DFT results

[r²SCAN+rVV10] amorphous SiO2 with 4.1 × 10¹⁴ F atoms/cm², etch step (*O)SiF3 + HF(g) + NH3(g) → *OH + NH3(g) + SiF4(g) (HF breaking the last Si-O back bond, with NH3 as the proton's relay; once the site has reacted with 2 HF), at the Si that starts bonded to F at 1.56, F at 1.57, F at 1.57 and O at 1.60 Å, whose 1.60 Å bond breaks, 1.45 nm² cell (remark: not checked against measurements; a proton is already shared or passed in the adsorbed state; one patch of a glass that a learned potential made; one site of one small amorphous model; the surface is metastable, as it has a lower form): co-adsorption energy of both molecules before reaction (negative if bound) = -1.50 eV